AgGeSeF in P4/nmm, tetragonal; TM (remark: doubtful: the cell isn't fully relaxed); volume: 16.9 Å³ per atom
Nb3TeCl7 in P3m1, trigonal; r2SCAN+D3(BJ); mean electron effective mass: 1.97 electron masses
PdPtLiZn in I4/mmm; r2SCAN+SOC; volume: 13.3 Å³ per atom
Ta5W4Al in P4/mmm, tetragonal; DFT (PBEsol); volume: 16.5 Å³ per atom
Sc3RuIr2Pb3 in P-62m, hexagonal; PET-OMAD-S (machine-learned potential); bulk modulus: 122 GPa
Sc2S2Te in Immm, orthorhombic, -1.5% biaxial strain in the (001) plane; TASK; calculated smallest direct gap: 1.909 eV
W3GaC2 in P6_3/mmc, hexagonal, at 4 GPa; DFT (PBEsol); density of states within about 0.4 eV of the Fermi level: 0.590 states/eV per atom
C8H10N2Se6 in P1, triclinic; rVV10; lowest optical phonon at the zone centre (negative if imaginary): 37.79 cm⁻¹
C6Al2Cl10N2S4 in P-1, triclinic, at 1.5 GPa; rVV10 (remark: without LO-TO splitting); highest zone-center phonon frequency: 1502 cm⁻¹
CoRh3Bi4P4 in P1, triclinic, -2% biaxial strain in the (100) plane; DFT (PBEsol); energy relative to the unstrained cell: 12.55 meV/atom; mean in-plane stress, positive in tension: -5.386 GPa
beta-oxygen (O); r2SCAN meta-GGA; largest spin moment on one atom: 0.654 μB
CaLaFe4Si4 in P4/mmm, tetragonal, on the lattice of CaLaFe4Ge4; MS-PBEl; density of states within about 0.2 eV of the Fermi level: 0.888 states/eV per atom